DFT results

We ran r2SCAN with HSE06 band edges on Mg_{Sc} in hexagonal yttrium scandate in #185 and found that its number of unpaired electrons in the +1 charge state is 0.00, its number of unpaired electrons in the 0 charge state is 1 and its number of unpaired electrons in the -1 charge state is 0.00. We ran r2SCAN with HSE06 band edges on Zn on S's site in ZnS in P3m1 (site 1b at 1/3 2/3 0.84) and found that its number of unpaired electrons in the +2 charge state is 0.00, its number of unpaired electrons in the +1 charge state is 1, its number of unpaired electrons in the 0 charge state is 0.00 and its number of unpaired electrons in the -1 charge state is 1. When C on N's site in AlN in F-43m is calculated with r2SCAN with HSE06 band edges, the number of unpaired electrons in the +2 charge state is 3, the number of unpaired electrons in the +1 charge state is 2, the number of unpaired electrons in the 0 charge state is 1 and the number of unpaired electrons in the -1 charge state is 0.00. We ran r2SCAN with HSE06 band edges on La_{Ba} in tetragonal BaSrAg2Te2F2 in #99 (remark: further charges may be stable) and found that its number of unpaired electrons in the +1 charge state is 0.00 and its number of unpaired electrons in the 0 charge state is 1. We ran r2SCAN with HSE06 band edges on S_{Zn} in tetragonal ordered Cd0.5Zn0.5S in #115 and found that its number of unpaired electrons in the +2 charge state is 0.00, its number of unpaired electrons in the +1 charge state is 1, its number of unpaired electrons in the 0 charge state is 0.00, its number of unpaired electrons in the -1 charge state is 1 and its number of unpaired electrons in the -2 charge state is 0.00. When Al_{N} in rhombohedral Al2(CN2)3 in #167 is calculated with r2SCAN with HSE06 band edges (remark: further charges may be stable), the number of unpaired electrons in the -2 charge state is 0.00. When Sb_{Ge} in monoclinic Cu2CdGeTe2S2 in #5 is calculated with r2SCAN with HSE06 band edges, the number of unpaired electrons in the +1 charge state is 0.00, the number of unpaired electrons in the 0 charge state is 1 and the number of unpaired electrons in the -1 charge state is 0.00. We ran r2SCAN+rVV10 with HSE06 band edges on Li_{Sr} in orthorhombic SrCa2Te3 in #71 (remark: further charges may be stable) and found that its number of unpaired electrons in the 0 charge state is 1 and its number of unpaired electrons in the -1 charge state is 0.00. When V_{Se} in monoclinic TeSe5 in #5 (site 4c at 0.11 0.61 0.34) is calculated with r2SCAN+rVV10 with HSE06 band edges (remark: further charges may be stable), the number of unpaired electrons in the +2 charge state is 0.00, the number of unpaired electrons in the +1 charge state is 1, the number of unpaired electrons in the -1 charge state is 1 and the number of unpaired electrons in the -2 charge state is 0.00. When Co_{Ti} in cubic titanium orthosilicate in #216 is calculated with r2SCAN with HSE06 band edges, the number of unpaired electrons in the 0 charge state is 5, the number of unpaired electrons in the -1 charge state is 4 and the number of unpaired electrons in the -2 charge state is 3. When Al_{Sn} in cubic Ba2TiSnO6 in #225 is calculated with r2SCAN with HSE06 band edges (remark: further charges may be stable), the number of unpaired electrons in the +2 charge state is 1, the number of unpaired electrons in the +1 charge state is 0.00 and the number of unpaired electrons in the -1 charge state is 0.00. When N on O's site in Bi4O7 in P-1 (site 2i at 0.11 0.91 0.77) is calculated with r2SCAN with HSE06 band edges, the number of unpaired electrons in the +3 charge state is 0.00, the number of unpaired electrons in the +2 charge state is 1, the number of unpaired electrons in the +1 charge state is 0.00 and the number of unpaired electrons in the -1 charge state is 0.00. We ran r2SCAN with HSE06 band edges on interstitial Si in Li2MgSi in P-43m (remark: further charges may be stable) and found that its number of unpaired electrons in the +1 charge state is 1 and its number of unpaired electrons in the 0 charge state is 0.00. We ran r2SCAN+rVV10 with HSE06 band edges on H_{i} in tetragonal gold(I) chloride in #141 and found that its number of unpaired electrons in the +1 charge state is 0.00, its number of unpaired electrons in the 0 charge state is 1 and its number of unpaired electrons in the -1 charge state is 0.00. We ran r2SCAN with HSE06 band edges on S on F's site in Zr(PO4)F in C2/c (remark: further charges may be stable) and found that its number of unpaired electrons in the +3 charge state is 0.00, its number of unpaired electrons in the +2 charge state is 1, its number of unpaired electrons in the +1 charge state is 0.00, its number of unpaired electrons in the 0 charge state is 1 and its number of unpaired electrons in the -1 charge state is 0.00. When O_{S} in skutterudite Ge3Ir2S3 (site 18f at 0.03 0.19 0.83) is calculated with r2SCAN with HSE06 band edges, the number of unpaired electrons in the 0 charge state is 0.00, the number of unpaired electrons in the -1 charge state is 1 and the number of unpaired electrons in the -2 charge state is 0.00. When Sb_{Ba} in rhombohedral BaSb2B2O7 in #155 is calculated with r2SCAN with HSE06 band edges (remark: further charges may be stable), the number of unpaired electrons in the +1 charge state is 0.00 and the number of unpaired electrons in the 0 charge state is 1. When As on Al's site in InAl2As3 in Cc (site 4a at 0.0 0.42 1) is calculated with r2SCAN+rVV10 with HSE06 band edges, the number of unpaired electrons in the +2 charge state is 0.00, the number of unpaired electrons in the +1 charge state is 1, the number of unpaired electrons in the 0 charge state is 0.00 and the number of unpaired electrons in the -1 charge state is 1. When C_{O} in monoclinic scandia (site 2a at 0 0 0) is calculated with r2SCAN with HSE06 band edges (remark: further charges may be stable), the number of unpaired electrons in the -2 charge state is 0.00. We ran r2SCAN with HSE06 band edges on F on O's site in SrY2O4 in Pnma (site 4c at 0.49 0.25 0.28) (remark: further charges may be stable) and found that its number of unpaired electrons in the +1 charge state is 0.00 and its number of unpaired electrons in the 0 charge state is 1. We ran r2SCAN with HSE06 band edges on Mg_{Lu} in M'-lutetium tantalate (remark: further charges may be stable) and found that its number of unpaired electrons in the 0 charge state is 1 and its number of unpaired electrons in the -1 charge state is 0.00. We ran r2SCAN with HSE06 band edges on Zn_{Rh} in monoclinic ZnRhF5 in #15 (remark: further charges may be stable) and found that its number of unpaired electrons in the 0 charge state is 1 and its number of unpaired electrons in the -1 charge state is 0.00. When C_{O} in triclinic strontium germanate in #2 (site 2i at 0.31 0.63 0.67) is calculated with r2SCAN with HSE06 band edges (remark: further charges may be stable), the number of unpaired electrons in the +4 charge state is 0.00, the number of unpaired electrons in the +2 charge state is 0.00, the number of unpaired electrons in the +1 charge state is 1, the number of unpaired electrons in the -1 charge state is 1 and the number of unpaired electrons in the -2 charge state is 0.00. When V_{Te} in tetragonal silver aluminum telluride in #122 is calculated with r2SCAN+rVV10 with HSE06 band edges, the number of unpaired electrons in the +2 charge state is 0.00, the number of unpaired electrons in the 0 charge state is 0.00, the number of unpaired electrons in the -1 charge state is 1 and the number of unpaired electrons in the -2 charge state is 0.00.